Within band alignment in G0W0 (on r2SCAN's bands), AlLiSe2 (010) (Pna2_1) is found to have an ionisation energy by G0W0 of 7.78 eV and an electron affinity by G0W0 at the most stable face of 2.72 eV.
Y2O4 (11-1) (C2/m) was studied in band alignment in G0W0 (on r2SCAN's bands), where its ionisation energy by G0W0 equals 7.33 eV and its electron affinity by G0W0 at the most stable face equals 0.85 eV.